Computed values

[LAK on r2SCAN geometries] a-InGaZnO4 (cooling rate 3 K/ps), O atom (bonded to 2 Ga and 1 Zn; 2.30 Å from the defect) at an O vacancy holding one H (charge +1; as H on metal; the missing O was bonded to 2 Ga and 1 Zn; nearest metals Ga at 1.7 Å, Zn at 1.8 Å, Ga at 2.1 Å, Zn at 3.6 Å and In at 3.6 Å) (remark: such values missed their lab check; a learned potential made the glass; includes a lasting rearrangement of the glass; the sign means little, as η is near 1): C_Q(¹⁷O) = 5.84 MHz